Simulation summary

According to r²SCAN+rVV10, monoclinic C3H8ClNO4 in P21/c, no. 14 has an average QTAIM charge of C of 0.04 e, an average QTAIM charge of H of 0.24 e, an average QTAIM charge of O of -1.05 e, an average QTAIM charge of N of -1.14 e and an average QTAIM charge of Cl of 3.30 e.